When Hf2Nb2Zn in I4/mmm, No. 139 is calculated with PBEsol, the near-Fermi-level density of states (DOS, window half-width ≈ 0.2 eV) is 0.986 states/eV per atom, the shear modulus (VRH average) is 53.08 GPa, the Hill Young's modulus EH is 141.0 GPa, the C11 is 206.6 GPa, the C12 is 106.3 GPa and the C13 is 108.5 GPa.